DFT results

formula & space group & system & theory & remark & EA [eV] \\
\hline
tetragonal Cs2HgSnTe4 & I-42m & (100)-oriented surface, 4.5 Å film & PBEsol & - & 3.61 \\
In$_{2}$Al$_{3}$N$_{5}$ (indium aluminum nitride) & C2, no. 5 & (100) facet, 7.3 Å film & r2SCAN & - & 3.46 \\
Al$_{3}$Ga$_{2}$P$_{4}$As & Imm2, no. 44 & (010) facet, 5.8 Å film & MS1 & doubtful: the cell isn't fully relaxed & 5.00 \\
lonsdaleite elemental silicon & - & (10$\bar{1}$1) facet, 4.4 Å film, hydrogen-capped & HSE12s & - & 3.09 \\
Mg2C & Fm-3m & (110) surface, 7.7 Å film & HSE06 & - & 3.30 \\
Mn$_{2}$GeBr$_{6}$ & C2/m, no. 12 & two-dimensional structure, 1 layer & LDA+U & - & 3.67 \\
YTeBr & Pmmn, no. 59 & two-dimensional structure, 2 layers & LDA & - & 4.38 \\
SrLaCuTe3 & P21/m & (010) surface, 8.7 Å film & r2SCAN & - & 3.17 \\
Rb$_{2}$Li$_{2}$PbO$_{4}$ (rubidium lithium lead oxide) & C2/m, no. 12 & (010) facet, 3.4 Å film & HSE06 & - & 1.68 \\
Rb$_{2}$PdH$_{4}$ (rubidium palladium hydride) & I4/mmm, no. 139 & (100) facet, 15.0 Å film & r²SCAN+rVV10 & - & 1.98 \\
Li3CeBi2 & P-3m1 & (10-10) surface, 12.1 Å film & SCAN+rVV10 & - & 3.78 \\
Al$_{4}$GaAsSb$_{4}$ & Imm2, no. 44 & (100) facet, 4.3 Å film & HSE06 & - & 3.53 \\
AgHS & Aem2, no. 39 & two-dimensional structure, 2 layers & MGGAC & - & 3.64 \\
Hf3Ti2S2Se8 & C2/m & sheet, 2 layers & rVV10 & - & 5.49 \\
TiP2O6F2 & P-3m1 & sheet, 2 layers & rVV10 & - & 5.67 \\
AlGaPAs & P3m1, no. 156 & (11$\bar{2}$0) facet, 3.9 Å film & PBEsol+D3 & - & 3.78 \\